DFT results

formula; space group; system; method; result
Zr3SiP; Cmcm; -; HSE06; formation energy -1.08 eV per atom
La12Pb3Al; P4/mmm, no. 123; -; PBEsol; lowest optical phonon at the zone centre (negative if imaginary) 31.41 cm⁻¹
LiGaSe2 (LGSe); P-4m2, no. 115; -; PBEsol; lowest optical phonon at the zone centre (negative if imaginary) 72.68 cm⁻¹
C16H10ZnN4O2; P-1, no. 2; P = 4 GPa; HSE06+D3; "longest distance from O to its first shell of neighbours 1.289 Å; change in volume -14.79 %"